Ti3SiB (space group Cmcm) by optB88-vdW (remark: doubtful: it includes the strain energy of another functional's geometry) → ΔHf -0.58 eV atom⁻¹
Rh8AgAu (space group P2/m) by vdW-DF3-opt1 → near-Fermi-level density of states (DOS, window half-width ≈ 0.2 eV) 1.278 states/eV per atom
C10H22 (space group P-1) by HSE06+BSE → binding energy of the lowest Q = 0 exciton 1.729 eV, energy of the lowest optically active exciton 6.883 eV, refractive index at λ = 589 nm from the Bethe–Salpeter equation 1.691
NaLiV2Se3S (space group C2/m), under biaxial strain of -1.5% in the (001) plane by PBEsol → strain energy 3.844 meV atom⁻¹, ⟨σ∥⟩ (tension positive) -2.516 GPa
C8H18N2O4 (space group C2/m), external pressure of 3 GPa by HSE12 → theoretical lowest direct bandgap 7.065 eV
LuSiO (space group R-3m), +2.25% shear strain between [11-20] and [1-100] by SevenNet-l3i5 (machine-learned potential) → strain energy 1.097 meV atom⁻¹, τ 0.982 GPa
Na2Zn2GeSn (space group P-6m2), on the lattice of Sr2Zn2GeSn by r²SCAN → near-Fermi-level density of states (DOS, window half-width ≈ 0.2 eV) 0.531 states/eV per atom, isotropic shear modulus μ (Hill approximation) 6.13 GPa, polycrystalline Young's modulus (Hill) 15.90 GPa, elastic constant C11 60.48 GPa, elastic constant C12 25.89 GPa, elastic constant C13 12.54 GPa
Rb2SiH6 (space group Fm-3m), in the Cs2SiH6 lattice by BLYP → theoretical lowest direct bandgap 2.185 eV